Crystal & Space group & System & Functional & Remark & Result & experimental value \\
\hline
Mg₄In₃Sn & P4/mmm & - & HSE12s & doubtful & density of states within about 0.2 eV of the Fermi energy 0.342 states/eV per atom & - \\
In3GaPAs3 & P3m1 & -1.5% biaxial strain in the (0001) plane & PBE0 & - & calculated min. direct gap 1.275 eV & - \\
IrSeF & P3m1 & - & SCAN+rVV10 & doubtful & electron effective mass m* 1.62 m_0 & - \\
Mg4CdHgTe6 & P1 & - & B3LYP & - & average volume per atom 35.6 Å3/atom & - \\
GaAl₆P₇ & R3m & - & MACE-MPA-0 (machine-learned potential) & - & lowest optical phonon frequency at Γ (imaginary shown as negative) 50.69 cm^-1 & - \\
Au2Cu7Sn3 & P3m1 & - & LDA & doubtful: it includes the strain energy of another functional's geometry & formation energy per atom 0.11 eV/atom & - \\
RuTaO₄ & P2/c & - & HISS & - & highest spin magnetic moment among all atomic sites 0.760 μ_B & - \\
MoPO₅ & C2/c & at 2 GPa & r²SCAN & - & length of lattice vector a 7.412 Å; b-axis lattice constant 7.118 Å; c 7.287 Å; density 4.131 g/cm³; average nearest-neighbour interatomic distance 1.626 Å; d_min(P–first shell) 1.520 Å & MoPO5 (P4/n) at ambient pressure: density = 4.06 g/cm³ (single crystal, directly measured density) \\
MnCoTiSi2 & I-4m2 & - & GGA-PBEsol & - & average volume per atom 12.9 Å3/atom & - \\
Sc2AuIn3 & P3m1 & - & PET-MAD-S 1.6 (machine-learned potential) & - & arithmetic mean of the Voigt and Reuss shear moduli 36.85 GPa; VRH-averaged elastic modulus E 94.02 GPa; elastic stiffness coefficient c11 141.4 GPa; elastic stiffness coefficient c12 83.72 GPa; elastic stiffness coefficient c13 30.21 GPa; elastic stiffness coefficient c33 93.24 GPa & - \\
Pb₂HfSnO₆ & P4/mmm & - & r²SCAN & - & average volume per atom 13.8 Å3/atom & - \\
ordered Mo₀.₅W₀.₅Ru₃Ge₄ & R3 & - & r²SCAN & - & density of states within about 0.4 eV of the Fermi energy 0.561 states/eV per atom & - \\
Co₆IrPt & P4/mmm & - & TM & - & total magnetic moment per atom 1.51 μB/atom & - \\
CoF3 & Pm-3m & - & PBEsol+SOC & - & total magnetic moment per atom 0.74 μB/atom & - \\
C₅H₅I₃GaN & P2₁/c & lattice parameters set to C₅H₅Br₃GaN values & HSE06+D3(BJ) & - & calculated electronic band gap 3.70 eV & - \\
Cu₂ZnGeSTe₃ & Cm & ε_biax = -2.4% in the (001) plane & r²SCAN & - & density of states within about 0.2 eV of the Fermi energy 0.043 states/eV per atom; E(ε) − E(0) 7.096 meV/atom; average in-plane normal stress (+ tensile, − compressive) -1.942 GPa & - \\
Co₇Ag & P6̄m2 & -1.2% [112̄0] uniaxial strain & GGA-PBEsol & - & length of lattice vector a 5.051 Å; c 4.048 Å; density 9.743 g/cm³; average nearest-neighbour interatomic distance 2.441 Å; d_min(Ag–first shell) 2.494 Å; maximum first-shell Ag–neighbour separation r_max 2.538 Å & - \\
Y₃TiO₆ & R3 & - & LDA & - & total magnetic moment per atom 0.10 μB/atom & - \\
ordered Rb₁.₅Na₀.₅AgBi & Pm & - & optB88-vdW & - & calculated electronic band gap 0.62 eV & - \\
Pd3Cu3Sn2 & Pmmm & on the lattice of Ni3Cu3Sn2 & TM & - & calculated electronic band gap 0.00 eV & - \\
Nb₄ZnC₂As & P6̄m2 & ε_biax = +1.5% in the (0001) plane & GGA-PBEsol & - & average volume per atom 14.3 Å3/atom & - \\
Zr₃PO & R3c & R3 atomic arrangement with 100% mixed pairs & r²SCAN & - & average volume per atom 17.5 Å3/atom & - \\
ordered Mg₀.₇₅Hg₀.₂₅Te₀.₂₅Se₀.₇₅ & Ima2 & - & HSE & - & density 4.616 g/cm³; average nearest-neighbour interatomic distance 2.611 Å; length of lattice vector a 8.654 Å; b-axis lattice constant 8.658 Å; c 12.25 Å & - \\
Hf₇P₃ & P6₃mc & - & PET-OMat-S (machine-learned potential) & - & arithmetic mean of the Voigt and Reuss shear moduli 34.97 GPa; VRH-averaged elastic modulus E 96.57 GPa; elastic stiffness coefficient c11 191.1 GPa; elastic stiffness coefficient c12 127.2 GPa; elastic stiffness coefficient c13 113.2 GPa; elastic stiffness coefficient c33 146.6 GPa & - \\
Sc₄CoNi₃Ga₈ & Cm & - & HSEsol & - & density of states within about 0.4 eV of the Fermi energy 0.386 states/eV per atom & - \\
IrNi₂Cu₂Al₅ & P4mm & - & r²SCAN & - & density of states within about 0.2 eV of the Fermi energy 0.253 states/eV per atom & - \\
Ba₃Ga₂O₆ & I4/mmm & at 5 GPa & r²SCAN & - & average volume per atom 14.8 Å3/atom & - \\
Ga3Al2N3P2 & Cm & - & SevenNet-l3i5 (machine-learned potential) & - & average volume per atom 14.2 Å3/atom & - \\
Ga₄Al₂P₃As₃ & Pm & - & r²SCAN+D3(BJ) & - & directionally averaged hole effective mass (harmonic mean) 0.216 m_0 & - \\
Cd₃BN₃ & P4/mmm & - & WC & - & elastic stiffness coefficient c33 181.9 GPa; elastic stiffness coefficient c44 23.61 GPa; Hill-averaged Poisson ratio 0.368; aggregate compressional wave velocity VP 4.915 km/s; S-wave velocity of the polycrystalline material 2.243 km/s; ΘD (elastic) 317.5 K & - \\
VPt₂S₂Se₄ & P3̄m1 & without spin polarization & r²SCAN+D3(BJ) & - & length of lattice vector a 3.586 Å; c 16.32 Å; density 7.504 g/cm³; average nearest-neighbour interatomic distance 2.469 Å & - \\
Pd6Ni & C2/m & - & r²SCAN & doubtful & density of states within about 0.2 eV of the Fermi energy 1.073 states/eV per atom; spin polarization P close to the Fermi level -54.99 % & - \\